DFT results

Q: What does HSE06 give for Ca4Ta2O9 [P-3c1]?
A: The theoretical band gap is 6.28 eV.

Task: estimate the r2SCAN result for ZnGa2As2S [Imm2].
Answer: net magnetization 0.00 Bohr magnetons per atom

Task: estimate the G0W0 with spin-orbit coupling result for Cs2Sr2SbAsO6 [P3].
Answer: theoretical band gap 5.42 eV

Task: estimate the r2SCAN+rVV10 result for a (010)-oriented surface of Cu2CdSiSeS3 [Cm].
Answer: specific surface energy 0.76 J/m²